GeSi4C5 [P3m1], lattice fixed to that of SnSi4C5 by r²SCAN → calculated E_gap 1.87 eV